DFT-r2SCAN run on 3R-ZnIn2S4 finished: formation energy = -0.76 eV/atom
DFT-HSE06 run on Tl2HfBr6 (space group Fm-3m) finished: calculated band gap Eg = 4.07 eV
r²SCAN+rVV10 run on Ni2PdBr6 (space group P-3m1) finished: calculated density = 5.43 g/cm³, decomposition energy ΔEd (compound minus competing phases) = 27 meV per atom, atomisation energy per atom = 3.14 eV/atom
DFT-r2SCAN run on YbBe2P2 (space group P-3m1), no spin finished: shear modulus μ = 65 GPa, modulus of elasticity = 156 GPa
DFT-PBE run on Ba2InBSe5 (space group P2/m) finished: calculated density = 4.57 g/cm³, decomposition energy ΔEd (compound minus competing phases) = 59 meV per atom, atomisation energy per atom = 3.93 eV/atom
DFT-r2SCAN run on CsAuHg (space group Cmcm) finished: V/N = 37.6 Å^3/atom
DFT-r2SCAN run on BaCuO2 (space group Cmcm) finished: calculated minimum direct band gap = 1.01 eV
DFT-r2SCAN run on Ti3Cu2As4 (space group R-3m) finished: formation energy = -0.65 eV/atom